DFT results

We ran r²SCAN+U shifted to the HSE06 gap on spiroffite (Mn2Te3O8) and found that its photon energy at which the direct absorption coefficient reaches 1 μm⁻¹ is 3.86 eV, its theoretical absorption onset energy minus bandgap is 0.11 eV, its photon energy at which the direct absorption coefficient reaches 10 μm⁻¹ is 4.61 eV, its α at 589 nm (direct transitions only) is 0.00 per μm and its ideal solar conversion efficiency of a 0.5 micron thick PV cell without phonon-assisted absorption is 0.2 %.
When Fr2GeF6 (#164) is calculated with r²SCAN shifted to the HSE06 gap + SOC, the photon energy at which the direct absorption coefficient reaches 1 μm⁻¹ is 8.08 eV, the theoretical absorption onset energy minus bandgap is 0.06 eV, the photon energy at which the direct absorption coefficient reaches 10 μm⁻¹ is 8.91 eV, the α at 589 nm (direct transitions only) is 0.00 per μm and the ideal solar conversion efficiency of a 0.5 micron thick PV cell without phonon-assisted absorption is 0.0 %.
We ran r²SCAN shifted to the HSE06 gap on MgSb2H2F14 (Pnma) and found that its photon energy at which the direct absorption coefficient reaches 1 μm⁻¹ is 7.74 eV, its theoretical absorption onset energy minus bandgap is 0.44 eV, its photon energy at which the direct absorption coefficient reaches 10 μm⁻¹ is 8.27 eV, its α at 589 nm (direct transitions only) is 0.00 per μm and its ideal solar conversion efficiency of a 0.5 micron thick PV cell without phonon-assisted absorption is 0.0 %.
When natrotantite (Na2Ta4O11) is calculated with r²SCAN shifted to the HSE06 gap, the photon energy at which the direct absorption coefficient reaches 1 μm⁻¹ is 5.19 eV, the theoretical absorption onset energy minus bandgap is 0.14 eV, the photon energy at which the direct absorption coefficient reaches 10 μm⁻¹ is 5.28 eV, the α at 589 nm (direct transitions only) is 0.00 per μm and the ideal solar conversion efficiency of a 0.5 micron thick PV cell without phonon-assisted absorption is 0.0 %.
When K2NF7 (#2) is calculated with r²SCAN shifted to the HSE06 gap, the photon energy at which the direct absorption coefficient reaches 1 μm⁻¹ is 4.60 eV, the theoretical absorption onset energy minus bandgap is 0.08 eV, the photon energy at which the direct absorption coefficient reaches 10 μm⁻¹ is 5.04 eV, the α at 589 nm (direct transitions only) is 0.00 per μm and the ideal solar conversion efficiency of a 0.5 micron thick PV cell without phonon-assisted absorption is 0.0 %.
When kalsilite (KAlSiO4) (#173) is calculated with r²SCAN shifted to the HSE06 gap, the photon energy at which the direct absorption coefficient reaches 1 μm⁻¹ is 7.83 eV, the theoretical absorption onset energy minus bandgap is 1.48 eV, the photon energy at which the direct absorption coefficient reaches 10 μm⁻¹ is 8.26 eV, the α at 589 nm (direct transitions only) is 0.00 per μm and the ideal solar conversion efficiency of a 0.5 micron thick PV cell without phonon-assisted absorption is 0.0 %.
We ran r²SCAN shifted to the HSE06 gap + SOC on Rb2NaBiCl6 (#14) and found that its photon energy at which the direct absorption coefficient reaches 1 μm⁻¹ is 3.84 eV, its theoretical absorption onset energy minus bandgap is 0.02 eV, its photon energy at which the direct absorption coefficient reaches 10 μm⁻¹ is 3.94 eV, its α at 589 nm (direct transitions only) is 0.00 per μm and its ideal solar conversion efficiency of a 0.5 micron thick PV cell without phonon-assisted absorption is 0.2 %.
When NaTlUF6 (#163) is calculated with r²SCAN+U shifted to the HSE06 gap, the photon energy at which the direct absorption coefficient reaches 1 μm⁻¹ is 5.54 eV, the theoretical absorption onset energy minus bandgap is 2.00 eV, the photon energy at which the direct absorption coefficient reaches 10 μm⁻¹ is 6.79 eV, the α at 589 nm (direct transitions only) is 0.00 per μm and the ideal solar conversion efficiency of a 0.5 micron thick PV cell without phonon-assisted absorption is 0.1 %.
We ran r²SCAN+rVV10 shifted to the HSE06 gap on KPuSn2Br8 (#10) and found that its photon energy at which the direct absorption coefficient reaches 1 μm⁻¹ is 3.03 eV, its theoretical absorption onset energy minus bandgap is 0.30 eV, its photon energy at which the direct absorption coefficient reaches 10 μm⁻¹ is 4.54 eV, its α at 589 nm (direct transitions only) is 0.00 per μm and its ideal solar conversion efficiency of a 0.5 micron thick PV cell without phonon-assisted absorption is 2.8 %.
We ran r²SCAN shifted to the HSE06 gap on CsRbMgF4 (#107) and found that its photon energy at which the direct absorption coefficient reaches 1 μm⁻¹ is 8.50 eV, its theoretical absorption onset energy minus bandgap is 0.26 eV, its photon energy at which the direct absorption coefficient reaches 10 μm⁻¹ is 9.32 eV, its α at 589 nm (direct transitions only) is 0.00 per μm and its ideal solar conversion efficiency of a 0.5 micron thick PV cell without phonon-assisted absorption is 0.0 %.
When SrGaF5 (#19) is calculated with r²SCAN shifted to the HSE06 gap, the photon energy at which the direct absorption coefficient reaches 1 μm⁻¹ is 8.60 eV, the theoretical absorption onset energy minus bandgap is 0.21 eV, the photon energy at which the direct absorption coefficient reaches 10 μm⁻¹ is 9.34 eV, the α at 589 nm (direct transitions only) is 0.00 per μm and the ideal solar conversion efficiency of a 0.5 micron thick PV cell without phonon-assisted absorption is 0.0 %.
We ran r²SCAN shifted to the HSE06 gap on KH2F3 (#15) and found that its photon energy at which the direct absorption coefficient reaches 1 μm⁻¹ is 9.81 eV, its theoretical absorption onset energy minus bandgap is 0.16 eV, its photon energy at which the direct absorption coefficient reaches 10 μm⁻¹ is 10.46 eV, its α at 589 nm (direct transitions only) is 0.00 per μm and its ideal solar conversion efficiency of a 0.5 micron thick PV cell without phonon-assisted absorption is 0.0 %.